Simulation summary

According to DFT-r2SCAN, tetragonal AuPN2 (I-42d, no. 122) has a net moment of 0.00 μB/atom.